Simulation summary

1. Rh(CH3)(CO)2/Rh(211): RPBE//rev-vdW-DF2 (remark: the same calculation in rev-vdW-DF2 missed its lab check) formation energy relative to Rh(s), CH4(g), H2O(g) and H2(g) 3.38 eV